Calculated properties

| Formula | System | Method | Remark | Mean electronic polarisability at zero frequency [Å3] |
|---|---|---|---|---|
| gaseous BCl3(NH3) | name: amminetrichloroboron | ωB97M-V without VV10//ωB97X-D3(BJ) | not checked against measurements | 10.2 |